HSE06+D3 gives C14H4Te12 (P21, #4) a density of 4.219 g/cm³, a mean distance to the nearest neighbour of 1.572 Å, a lattice constant a of 7.050 Å, a lattice constant b of 19.21 Å, a lattice constant c of 10.40 Å and a β of the conventional cell of 107.9 °. DFT-LDA gives Ba2Sc2Sn2O (I4/mmm, #139) a lowest optical phonon at the zone centre (negative if imaginary) of 68.10 cm⁻¹. OFR2 predicts that In2BNAs2 (Imm2, #44) (remark: doubtful: it includes the strain energy of another functional's geometry) has an energy of formation of 0.00 eV/atom. r2SCAN meta-GGA gives Mg3Zn4Se7 (R3m, #160) an elastic constant C13 of 35.11 GPa, an elastic constant C33 of 105.3 GPa, an elastic constant C44 of 18.70 GPa, a Poisson's ratio (Hill average) of 0.323, a longitudinal speed of sound in a polycrystal of 4.505 km/s and a transverse speed of sound in a polycrystal of 2.304 km/s. rSCAN predicts that cubic KNbO3 (+2% uniaxial strain along [001]) has an onset of strong absorption (10 per μm) of 2.778 eV, a reflectance at 589 nm of 20.40 %, a refractive index at 589 nm of 2.648, an extinction coefficient at 589 nm of 0.000, a refractive index at 193 nm of 1.505 and an extinction coefficient at 193 nm of 0.501. Experiment gives unstrained KNbO3 (Amm2) a refractive index of 2.33 (at 633 nm). r2SCAN meta-GGA predicts that Pt4Pd5 (I4/mmm, #139) (at 6 GPa) has a density of states within about 0.2 eV of the Fermi level of 1.295 states/eV per atom. HSE06 hybrid DFT gives PdAuIn4 (P4/mmm, #123) an energy of formation of -0.41 eV/atom. PET-OMat-S (machine-learned potential) gives PdPtAu7 (P-31m) a lowest optical phonon at the zone centre (negative if imaginary) of 22.49 cm⁻¹. HSE06 hybrid DFT gives Ag8Ni (I4/mmm, #139) (+3% biaxial strain in the (001) plane, other dimensions held) (remark: doubtful) a density of states within about 0.2 eV of the Fermi level of 0.250 states/eV per atom. r2SCAN meta-GGA gives Pd3Fe7 (C2/m) (spins ferromagnetic) a density of states within about 0.4 eV of the Fermi level of 0.699 states/eV per atom, a spin polarisation near the Fermi level of -65.00 % and a largest spin moment on one atom of 3.172 μB. HLE17 predicts that Cs4IrS4 (C2/m) (+1.5% uniaxial strain along [100]) (remark: not the ground state) has a net moment of 0.33 μB/atom. M05 gives ZnPbHg6Se8 (Pm, #6) a calculated smallest direct gap of 2.090 eV.